Simulation summary

## Sc3Pd7 (space group C2/m, monoclinic)
r2SCAN results
shear modulus: 58.7 GPa
Young's modulus E: 156 GPa
negative ratio of transverse to axial strain: 0.33
D_calc: 9.10 g/cc
bulk modulus B: 150 GPa
A^U: 0.60

## Mn5Fe2 (space group C2/c, monoclinic)
r2SCAN results
shear modulus: 40.4 GPa
Young's modulus E: 106 GPa
negative ratio of transverse to axial strain: 0.31
D_calc: 6.88 g/cc
bulk modulus B: 91.5 GPa
A^U: 6.5

## Sr2Zn6Sn3 (space group P-62m, hexagonal)
r2SCAN results
shear modulus: 27.9 GPa
Young's modulus E: 70.8 GPa
negative ratio of transverse to axial strain: 0.27
D_calc: 6.07 g/cc
bulk modulus B: 50.5 GPa
A^U: 0.83

## Y2Pt6Al (space group C2/m, monoclinic)
r2SCAN results
shear modulus: 57.4 GPa
Young's modulus E: 155 GPa
negative ratio of transverse to axial strain: 0.35
D_calc: 14.1 g/cc
bulk modulus B: 167 GPa
A^U: 1.0

## In2BiAs (space group P-4m2, tetragonal)
r2SCAN+rVV10 results
shear modulus: 20.5 GPa
Young's modulus E: 53.8 GPa
negative ratio of transverse to axial strain: 0.31
D_calc: 6.51 g/cc
bulk modulus B: 47.0 GPa
A^U: 0.57

## ZrNi5Sb (space group P4/mmm, tetragonal)
r2SCAN results
shear modulus: 45.1 GPa
Young's modulus E: 123 GPa
negative ratio of transverse to axial strain: 0.37
D_calc: 8.48 g/cc
bulk modulus B: 156 GPa
A^U: 0.72

## Rb2TaSBr5 (space group I4mm, tetragonal)
r2SCAN+rVV10 results
shear modulus: 9.2 GPa
Young's modulus E: 23.6 GPa
negative ratio of transverse to axial strain: 0.28
D_calc: 4.64 g/cc
bulk modulus B: 17.5 GPa
A^U: 0.92

## SrLaNi2Ge4 (space group Amm2)
r2SCAN results
shear modulus: 51.1 GPa
Young's modulus E: 129 GPa
negative ratio of transverse to axial strain: 0.26
D_calc: 6.75 g/cc
bulk modulus B: 88.1 GPa
A^U: 0.19